Simulation summary

- La3BiNTe in P21/m: r2SCAN+rVV10 theoretical Eg^SOC 0.00 eV